| crystal | case | theory | remark | initial-state O 1s binding-energy shift (relative to its element's mean in the defect-free film) [eV] | initial-state O 1s binding-energy shift (relative to the same atom without the defect) [eV] |
|---|---|---|---|---|---|
| amorphous In-Ga-Zn oxide (In:Ga:Zn = 1:3:2) | O atom (bonded to 2 Ga and 1 Zn; 2.84 Å from the defect) at an O vacancy holding two H (charge 0; as two H on metals; the missing O was bonded to 2 Ga and 1 Zn; nearest metals Ga at 1.9 Å, Ga at 2.0 Å, Zn at 2.2 Å, Ga at 3.1 Å and Ga at 3.2 Å) | DFT (r2SCAN) | not checked against measurements; a learned potential made the glass; with the core hole its sign may differ | -0.21 | -0.27 |